First-principles data

SnCuGe (F-43m) by HSE12s (remark: doubtful) → density of states within about 0.2 eV of the Fermi level 0.459 states/eV per atom, mean Fermi velocity 11.01 10⁵ m/s